Computed values

Formula & Symmetry & Case & Method & Remark & Result \\
\hline
calcium difluoride (CaF2) & Fm-3m & O at the F position, M_tot = 1 μ_B at q = +2, M_tot = 0 μ_B at q = +1 & HSE06 & - & double donor level (+2/+1) above E_v 0.89 eV; double donor level (+2/+1) below E_c 8.56 eV \\
niobium disilicide (NbSi2) & P6222 & Re at the Si position, chemical-potential range limited by precipitation of the pure elements or by vacancies forming spontaneously, without other compounds as competing phases & PBEsol on r2SCAN geometries & not checked against measurements & Re impurity formation energy in the Nb-rich limit, referenced to bulk Re 1.71 eV; Re impurity formation energy in the Si-rich limit, referenced to bulk Re 2.69 eV \\
gaseous NbH3(HCOO)Cp & - & - & ωB97X-D3(BJ) & - & μ 2.77 D \\
acid dissociation [Fe(C3H2O4)(H2O)4] ⇌ [Fe(C3H2O4)(OH)(H2O)2]⁻ + H2O + H⁺ in aqueous solution & - & ligand, in any protonation state: malonate & LC-ωPBE-D3(BJ)/SMD//B3LYP-D4 with no outer waters and a literature proton hydration energy & the same calculation in ωB97M-V/SMD missed its lab check; the method's mean absolute error on like measurements is 4.1 log units & negative base-10 logarithm of the acid dissociation constant at 25 °C 10.1 \\
gaseous GeF(OH)2 & - & name: fluorodihydroxogermanium & binary-encounter-Bethe (BEB) theory on G0W0 levels//ωB97X-D3(BJ) & not checked against measurements & total cross section for ionization by electron impact at 10 eV 0.00865 Å²; total cross section for ionization by electron impact at 12 eV 0.125 Å²; total cross section for ionization by electron impact at 15 eV 0.598 Å²; total cross section for ionization by electron impact at 20 eV 2.11 Å²; total cross section for ionization by electron impact at 30 eV 4.62 Å²; total cross section for ionization by electron impact at 50 eV 7.06 Å² \\
amorphous In-Ga oxide (In:Ga = 2:1) & - & O atom (bonded to 2 In and 1 Ga; 3.17 Å from the defect) at an O vacancy with one H 2.6 Å away (charge -1; as H on metal; the missing O was bonded to 2 In and 1 Ga; the metals nearest to the vacant site are In at 1.4 Å, In at 1.9 Å, Ga at 2.2 Å, In at 3.4 Å and In at 3.4 Å) & r2SCAN & not checked against measurements; a learned potential made the glass; metals trap two of the electrons, and in HSE06 such forms are almost never as stable as charge +1; without the cell's charged background, about 0.2 eV higher per unit of positive charge; with the core hole its sign may differ & initial-state O 1s core-level shift (CLS) from the mean O binding energy in the defect-free film -0.51 eV; initial-state oxygen 1s core-electron binding energy minus that of the same atom without the defect -0.15 eV \\
indium monophosphide (InP) & - & H interstitial complexed with a P antisite on the In site, charge +1, C3v symmetry, local vibrational mode: the highest of 9 found about its light atoms, mainly a stretch of P-H & PBEsol at r2SCAN's lattice & further local modes may be missing & harmonic vibrational frequency (64-site supercell, single k-point) 2175 cm-1 \\
Si0.5Ge0.5(100)-(2×1), with one H on each dimer atom & - & etch step H(g) → H (on its neighbour Ge), with the surface's Ge-Ge parted (the first reaction of H• near the Si-Ge back bond of (*Ge)(*Si)SiH2; once the site has reacted with 1 H2), near the site: one Ge atom starts bonded to Si at 2.39, Ge at 2.43, Ge at 2.44, Ge at 2.45 Å, 1.22 nm² cell & HSE06-D3(BJ)//r2SCAN+rVV10 & not checked against measurements; one random arrangement of the alloy & E(product) − E(separated reactants) -0.79 eV \\
elemental silicon (Si) & Fd-3m & substitutional Zr on the Si site at the 90° Shockley partial dislocation, Burgers vector 1/6⟨112⟩, line along ⟨110⟩, glide plane (111), core structure: glide set, with the single-period reconstruction, one defect per 15.4 Å of line & r2SCAN & this method missed its lab check & defect–dislocation binding energy for q = 0, positive for attraction 1.99 eV \\
gaseous SnH3Et & - & name: ethyltrihydridotin & binary-encounter-Bethe (BEB) theory on G0W0 levels//ωB97X-D3(BJ) & this method missed its lab check & maximum of the total ionization cross section σ_ion(E) for electron collisions 11.5 Å² \\
rhombohedral dibismuth tritelluride & - & Co interstitial & r2SCAN+rVV10 with HSE06 band edges & a lower state may be missing; a charge may not be stable; a further charge may be stable; this method missed its lab check & upper limit of the stable charge-state range 2 e \\
aluminium nitride (AlN) & - & N self-interstitial complexed with B at the Al position, charge +2, spin 1/2, about Cs symmetry, nucleus: N with 1 N at 1.40 Å and 3 Al at 1.90 to 2.09 Å, 1.4 Å from the atom with the most spin & r2SCAN on HSE06 geometries & in a test radical the isotropic part was over 25% off the all-electron value & ¹⁴N Fermi contact hyperfine constant 6.38 MHz; axial part b of the ¹⁴N hyperfine interaction (A∥ = a_iso + 2b) 7.95 MHz \\
interfacial S in the Ir(111)/N-TaN(0001) coincidence interface (N-terminated TaN, WC structure type) & - & interfacial solute density of one atom per 1.02 nm², 16:13 surface cells in coincidence at 13.9°, TaN side strained by 2.7% and 2.7% & PBEsol & the same calculation in r2SCAN missed its lab check; an idealized interface, with no sites tried inside the TaN; the fracture surfaces are metastable & Δ(2γ_int) per solute atom in the Rice-Wang model, solute on the TaN fracture surface (negative = embrittling) -1.10 eV \\
gas-phase dissociation BMe2(CH2SiMe3)⁺ → BMe(CH2SiMe3) + CH3⁺ & - & - & ωB97M-V//ωB97X-D3(BJ) & not checked against measurements & 0 K dissociation energy 5.25 eV \\
reaction Rh(CH2CHCH2)* → Rh* + CH2CHCH2* on Al/Rh-terminated RhAl(110) precovered with 3.0 Cl per nm² & - & periodic surface cell of 1.01 square nanometres & rev-vdW-DF2 & DFT didn't follow the whole path & Rh–C distance in the transition state, breaking bond 2.34 Å; TS imaginary mode frequency with a frozen slab (absolute value) 119 cm-1; total net Bader charge of the adsorbed species in the TS geometry -1.06 e; zero-point energy correction to the forward activation energy -0.09 eV \\
third intermediate of the wet etch of SiCN by aqueous HF, for cleavage of the Si-N bond of the cluster SiF3-NHSi(CH3)3 & - & 3 further explicit waters, etchant at 1 mol/L, associative path; at this point: adduct & ωB97M-V/SMD//B3LYP-D4 & - & Wiberg bond index of the Si–N bond to the leaving group 0.46; partial charge on the central Si from IAO population analysis 1.97 e; charge of the departing N atom in the intrinsic atomic orbital basis -0.92 e; Si-O WBO (newly formed bond) 0.40 \\